DFT results

RPA@r2SCAN gives ordered ScTe<sub>0.5</sub>Se<sub>0.5</sub> (space group P-6m2) a formation energy of -1.49 eV atom⁻¹.
HSE gives Mg<sub>2</sub>La<sub>3</sub>Ga (space group Cmmm) (remark: doubtful: it includes the strain energy of another functional's geometry) a formation energy of -0.33 eV atom⁻¹.
r2SCAN+SOC predicts that La<sub>2</sub>AuSi (space group Amm2) has a formation energy of -0.84 eV atom⁻¹.
vdW-DF3-opt1 predicts that LaIrH<sub>6</sub> (space group R-3m) has a formation energy of -0.58 eV atom⁻¹.